bond-breaking step HCOOH* → COOH* + H* on oxygen-precovered ruthenium (10-15), 8.9 O nm⁻², surface cell area 1.35 nm² | r2SCAN+rVV10//rev-vdW-DF2 (remark: the same calculation in rev-vdW-DF2 missed its lab check on clean surfaces' barriers; the layer rearranges into a higher form than its reference, and a lower one may exist; the search may have missed a lower arrangement of the layer; any barrier to entering the layer is left out) | apparent activation barrier, referenced to the gas-phase reactant -0.08 eV
the reaction MoCp(CO)2(NO)* → MoCp(CO)(NO)* + CO* on Mo(110) precovered with 6.8 O per nm², 1.75 nm² cell | rev-vdW-DF2 (remark: this method missed its lab check on clean surfaces' barriers; the barrier may be too high, as the path starts above the reactants' lowest state) | apparent activation barrier, referenced to the gas-phase reactant -4.49 eV | ΔE_a,app (covered − clean), with gas-phase reference states 1.10 eV
dissociation of adsorbed Ir(CH2CHCH2)(CO)3 into adsorbed Ir(CH2CHCH)(CO)3 and H on CH2CHCH2-precovered Ir(111) (3.1 CH2CHCH2 per nm²), surface cell area 1.61 nm² | r2SCAN+rVV10//rev-vdW-DF2 (remark: the same calculation in rev-vdW-DF2 missed its lab check on clean surfaces' barriers; the barrier may be far too high, as the path may not begin at the reactant's lowest pose) | apparent activation barrier, referenced to the gas-phase reactant -3.01 eV
(CH3)3CNH2(ad) → CH3C(CH2)(CH3)NH2(ad) + H(ad) on Cp/Rh(111) (Cp precoverage 1.9 × 10¹⁴ cm⁻²), surface cell area 1.57 nm² | RPBE//rev-vdW-DF2 (remark: any barrier to entering the layer is left out) | apparent activation barrier, referenced to the gas-phase reactant 1.19 eV